tetragonal ZrO2 (P42/nmc) with Ce on 12.5% of cation sites in a layer-by-layer filling of adjacent cation planes normal to the polar phase's b axis (fully relaxed Zr28Ce4O64 supercell) was studied in DFT (PBEsol), where its shortest axis of the pseudocubic unit cell equals 5.113 Å, its intermediate pseudocubic lattice parameter equals 5.118 Å and its longest pseudocubic lattice parameter equals 5.205 Å.

monoclinic (P21/c) ZrO2 with Ca on 3.12% of the cation sites, compensating vacancies on 1.56% of the O sites and uncompensated vacancies on 3.12% of the O sites (stress-free, one quasi-random Zr31CaO61 cell) was studied in r2SCAN+rVV10 (remark: not checked against measurements; only r2SCAN+rVV10 found the lowest electronic state), where its shortest axis of the pseudocubic unit cell equals 5.131 Å, its intermediate pseudocubic lattice parameter equals 5.229 Å and its longest pseudocubic lattice parameter equals 5.288 Å.

Within r2SCAN meta-GGA, Sn-doped t-Hf0.5Zr0.5O2 (P42/nmc, 6.25% Sn on cation sites) (film constrained in plane to the (001) net of the polar phase, biaxially strained by -2%, own lowest-energy orientation, alloy modeled by one Hf15Zr15Sn2O64 SQS) (remark: not checked against measurements; the tetragonal cell is distorted, and is tetragonal only on average) is found to have a shortest axis of the pseudocubic unit cell of 4.946 Å, an intermediate pseudocubic lattice parameter of 5.170 Å and a longest pseudocubic lattice parameter of 5.286 Å.

Within DFT-LDA, tetragonal (P42/nmc) ZrO2 with Nd on 6.25% of the cation sites and compensating vacancies on 1.56% of the O sites (stress-free, one quasi-random Zr30Nd2O63 cell) (remark: not checked against measurements) is found to have a shortest axis of the pseudocubic unit cell of 5.058 Å, an intermediate pseudocubic lattice parameter of 5.083 Å and a longest pseudocubic lattice parameter of 5.098 Å.

centrosymmetric orthorhombic (Pbcn) HfO2 with Ti dopants on 6.25% of the metal sites (film constrained in plane to the (111) net of the polar phase, biaxially strained by +2%, own lowest-energy orientation, alloy modeled by one Hf30Ti2O64 SQS) was studied in r2SCAN+rVV10 (remark: not checked against measurements), where its shortest axis of the pseudocubic unit cell equals 4.973 Å, its intermediate pseudocubic lattice parameter equals 5.151 Å and its longest pseudocubic lattice parameter equals 5.531 Å.

Within r2SCAN+rVV10, monoclinic Hf0.5Zr0.5O2 of space group P21/c doped with La (6.25% of cation sites) and Ce (3.12% of cation sites), compensated by vacancies on 1.56% of O sites (no applied stress, one SQS realization with cell contents Zr15Hf14La2CeO63) (remark: not checked against measurements) is found to have a shortest axis of the pseudocubic unit cell of 5.145 Å, an intermediate pseudocubic lattice parameter of 5.255 Å and a longest pseudocubic lattice parameter of 5.282 Å.

antipolar orthorhombic (Pbca) HfO2 doped with 3.12 cat.% Ba, charge-compensated by oxygen vacancies on 1.56% of the O sites (film constrained in plane to the (111) net of the polar phase, biaxially strained by +3%, own lowest-energy orientation, alloy modeled by one Hf31BaO63 SQS) was studied in DFT-LDA (remark: not checked against measurements), where its shortest axis of the pseudocubic unit cell equals 5.042 Å, its intermediate pseudocubic lattice parameter equals 5.086 Å and its longest pseudocubic lattice parameter equals 5.262 Å.

Within r2SCAN meta-GGA, antipolar orthorhombic (Pbca) Hf0.5Zr0.5O2 with Al on 6.25% of the cation sites, Ge on 3.12% of the cation sites and compensating vacancies on 1.56% of the O sites (stress-free, one quasi-random Zr15Hf14Al2GeO63 cell) (remark: not checked against measurements) is found to have a shortest axis of the pseudocubic unit cell of 5.010 Å, an intermediate pseudocubic lattice parameter of 5.045 Å and a longest pseudocubic lattice parameter of 5.213 Å.

m-HfO2 (space group P21/c) with substitutional Ta at 3.12% of cation sites and N at 1.56% of anion sites (no applied stress, one SQS realization with cell contents Hf31TaO63N) was studied in DFT-LDA (remark: not checked against measurements), where its shortest axis of the pseudocubic unit cell equals 5.046 Å, its intermediate pseudocubic lattice parameter equals 5.136 Å and its longest pseudocubic lattice parameter equals 5.217 Å.

Within r2SCAN+rVV10, baddeleyite-type (P21/c) Hf0.5Zr0.5O2 with Ge substituting 3.12% of the cations and uncompensated vacancies on 1.56% of the O sites (no applied stress, one SQS realization with cell contents Zr16Hf15GeO63) (remark: not checked against measurements) is found to have a shortest axis of the pseudocubic unit cell of 5.104 Å, an intermediate pseudocubic lattice parameter of 5.215 Å and a longest pseudocubic lattice parameter of 5.281 Å.

Within r2SCAN meta-GGA, Ca-doped tetragonal (P42/nmc) HfO2 with Ca on 3.12% of cation sites and compensating vacancies on 1.56% of O sites (film constrained in plane to the (001) net of the polar phase, biaxially strained by 0%, own lowest-energy orientation, alloy modeled by one Hf31CaO63 SQS) (remark: not checked against measurements; the tetragonal cell has distorted in this method) is found to have a shortest axis of the pseudocubic unit cell of 5.034 Å, an intermediate pseudocubic lattice parameter of 5.088 Å and a longest pseudocubic lattice parameter of 5.251 Å.

Within r2SCAN+rVV10, monoclinic (P21/c) ZrO2 with Lu on 12.5% of the cation sites and compensating vacancies on 3.12% of the O sites (stress-free, one quasi-random Zr28Lu4O62 cell) (remark: not checked against measurements) is found to have a shortest axis of the pseudocubic unit cell of 5.166 Å, an intermediate pseudocubic lattice parameter of 5.240 Å and a longest pseudocubic lattice parameter of 5.299 Å.

antipolar orthorhombic (Pbca) Hf0.5Zr0.5O2 doped with 6.25 cat.% Ga, charge-compensated by oxygen vacancies on 1.56% of the O sites (film constrained in plane to the (111) net of the polar phase, biaxially strained by -2%, own lowest-energy orientation, alloy modeled by one Hf15Zr15Ga2O63 SQS) was studied in r2SCAN meta-GGA (remark: not checked against measurements), where its shortest axis of the pseudocubic unit cell equals 4.979 Å, its intermediate pseudocubic lattice parameter equals 5.046 Å and its longest pseudocubic lattice parameter equals 5.200 Å.

tetragonal P42/nmc HfO2 with Ta substituting 12.5% of the cation sites and N substituting 6.25% of the anion sites (no applied stress, one SQS realization with cell contents Hf28Ta4O60N4) was studied in r2SCAN meta-GGA (remark: not checked against measurements; the tetragonal cell is distorted, and is tetragonal only on average), where its shortest axis of the pseudocubic unit cell equals 5.069 Å, its intermediate pseudocubic lattice parameter equals 5.071 Å and its longest pseudocubic lattice parameter equals 5.230 Å.

Within r2SCAN+rVV10, polar orthorhombic (Pca21) ZrO2 with Sc on 6.25% of the cation sites and compensating vacancies on 1.56% of the O sites (clamped to the polar phase's (001) plane at +1% biaxial strain, in its own lowest orientation, one quasi-random Zr30Sc2O63 cell) (remark: not checked against measurements) is found to have a shortest axis of the pseudocubic unit cell of 5.036 Å, an intermediate pseudocubic lattice parameter of 5.111 Å and a longest pseudocubic lattice parameter of 5.313 Å.

antipolar orthorhombic (Pbca) Hf0.5Zr0.5O2 doped with 6.25 cat.% Gd, charge-compensated by oxygen vacancies on 1.56% of the O sites (film constrained in plane to the (001) net of the polar phase, biaxially strained by 0%, own lowest-energy orientation, alloy modeled by one Hf15Zr15Gd2O63 SQS) was studied in r2SCAN meta-GGA (remark: not checked against measurements), where its shortest axis of the pseudocubic unit cell equals 5.070 Å, its intermediate pseudocubic lattice parameter equals 5.099 Å and its longest pseudocubic lattice parameter equals 5.284 Å.